Sc6Ni13Pt3Si7 (R3m) by r²SCAN (remark: the magnetic order is undecided) -> maximum local moment m_max 0.04 μB, J_s 0.03 T, spin polarization ratio at the Fermi energy (absolute value) 2 %
tetragonal YCuOTe (P4/nmm, #129), (001)-oriented surface by r²SCAN -> surface energy 0.74 J/m²
monoclinic KMg2(BF4)F4 (P2_1/m, #11) by r²SCAN -> cell volume per atom 13.5 Å³/atom
triclinic RbKNa2Bi2Si2O7(CO3)2 (P-1, #2) by r2SCAN+rVV10 -> calculated energy gap 3.83 eV